V_O defect in the interface region of a-HfO2 on a-In3GaZn2O8 (at a depth of 2.9 Å in amorphous In3GaZn2O8 from interface 1) was studied in HISS (remark: one site in one model; shallow levels aren't counted; includes a wider rearrangement of the stack; a lower structure may be missing), where its thermodynamically stable charge state with E_F at the valence band maximum of amorphous In3GaZn2O8 equals 2 e and its thermodynamically stable charge state for E_F at the a-In3GaZn2O8 CBM equals 0.00 e.